(11$\bar{2}$0)-oriented hexagonal Co1 Cu2 surface in P$\bar{6}$m2, no. 187, 7.4 Å film / DFT-PBEsol (remark: doubtful) / spin polarisation near the Fermi level: -55.16 %
tetragonal In2 Ni1 Pd9 in P4/mmm, no. 123, point defect Cu$_\text{Pd}$ (site 3 of 4), 1 in 18 / DFT-PBEsol (remark: doubtful) / spin polarisation near the Fermi level: -14.97 % / M$_{tot}$ per cell: 1.776 μB / largest single-site spin moment (m$_{max}$): 0.460 μB
tetragonal Ni3 Ru1 Ti4 in P4/mmm, no. 123, point defect Co$_\text{Ni}$ (site 2 of 3), 1 in 12 / DFT (r2SCAN) (remark: doubtful) / spin polarisation near the Fermi level: -0.38 % / M$_{tot}$ per cell: 3.01 μB / largest single-site spin moment (m$_{max}$): 1.490 μB
cubic Br6 Cs2 Mo1 in Fm$\bar{3}$m, no. 225, point defect Se$_\text{Br}$, 1 in 24 / DFT (r2SCAN) / spin polarisation near the Fermi level: 98.54 % / M$_{tot}$ per cell: 7 μB / largest single-site spin moment (m$_{max}$): 1.634 μB
beta-Ti$_3$Au in Pm$\bar{3}$n, no. 223, point defect Mn$_\text{Ti}$, 1 in 24 / DFT (r2SCAN) / spin polarisation near the Fermi level: -0.85 % / M$_{tot}$ per cell: 1.001 μB / largest single-site spin moment (m$_{max}$): 3.400 μB
(110)-oriented orthorhombic S4 Sn1 V1 surface in Imma, no. 74, 9.8 Å film / DFT (r2SCAN) (remark: doubtful) / spin polarisation near the Fermi level: 42.28 %
tetragonal Cu1 In5 in I4/mcm, no. 140, point defect Fe$_\text{Cu}$, 1 in 4 / DFT-PBEsol / spin polarisation near the Fermi level: -16.46 % / M$_{tot}$ per cell: 1.094 μB / largest single-site spin moment (m$_{max}$): 1.528 μB
cubic Cr5 Mg1 Se8 in F$\bar{4}$3m, no. 216 / DFT-PBEsol / spin polarisation near the Fermi level: 97.86 % / largest single-site spin moment (m$_{max}$): 3.478 μB
orthorhombic Se8 V1 W3 in Pmm2, no. 25, neutral point defect Vac$_\text{W}$ (site 3 of 3), 24-atom cell / r2SCAN+D3(BJ) (remark: doubtful) / spin polarisation near the Fermi level: -7.96 % / M$_{tot}$ per cell: 1.627 μB
orthorhombic Mg4 Mn1 Ni7 in Cmm2, no. 35, close pair / DFT-PBEsol (remark: doubtful) / spin polarisation near the Fermi level: 0.61 % / M$_{tot}$ per cell: 5.908 μB
(100)-oriented tetragonal P2 Pr1 Ru2 surface in I4/mmm, no. 139, 8.1 Å film / DFT-PBEsol / spin polarisation near the Fermi level: 67.87 % / largest single-site spin moment (m$_{max}$): 2.047 μB
(110)-oriented tetragonal Co1 Rh1 surface in I4$_1$/amd, no. 141, 5.1 Å film / hybrid DFT (HSE06) (remark: doubtful) / spin polarisation near the Fermi level: -29.82 %
hexagonal Ag1 Pb1 Sm1 in P6$_3$mc, no. 186 / DFT-PBEsol / spin polarisation near the Fermi level: 85.20 % / largest single-site spin moment (m$_{max}$): 5.630 μB
trigonal C1 N2 V1 Zr2 in P3m1, no. 156, neutral point defect Vac$_\text{N}$ (next to 6 Zr), 24-atom cell / OFR2 / spin polarisation near the Fermi level: -6.43 % / M$_{tot}$ per cell: 0.113 μB / largest single-site spin moment (m$_{max}$): 1.319 μB
CrCu8 in I4/mmm, (001) surface, 5.4 Å film / HSEsol / spin polarisation near the Fermi level: 11.61 % / largest single-site spin moment (m$_{max}$): 4.087 μB
VCo2Ga in Fm-3m, Ir substituting for Co, 25% Ir / DFT (r2SCAN) (remark: doubtful: the average over energy may be far from the value at the Fermi level itself, and can even change the other way) / spin polarisation near the Fermi level: 79.33 %